WC gives NaLiS2 (space group P3m1, #156) ((0001) biaxial strain, ε∥ = +1.5%, ε⊥ = 0) a mh* (harmonic average over directions) of 1.485 m_0. PBE+D3(BJ) predicts that NbWS2Te2 (space group P3m1) (+1.6% uniaxial strain along [1-100]) has a density of states within about 0.2 eV of the Fermi energy of 0.638 states/eV per atom, an E_strain of 2.277 meV per atom and a uniaxial normal stress (compression negative) of 2.284 GPa.